| Compound | System | Method | d_min(Ta_ads-Ni_surf) [Å] |
|---|---|---|---|
| TaCl5 adsorbed on bare Ni(111) | coverage 1.20 per nm², intact | rev-vdW-DF2 | 2.38 |